Mn2CoCs2S4 in C222 was studied in r2SCAN, where its size of the bipolar splitting equals 0.00 eV. Cr2CoSe4 in Fd-3m was studied in r2SCAN, where its size of the bipolar splitting equals 0.20 eV. Within r2SCAN+rVV10, V2OF5 in P4cc is found to have a size of the bipolar splitting of 0.00 eV. CoCuNa2F6 in P-1 was studied in r2SCAN, where its size of the bipolar splitting equals 0.00 eV.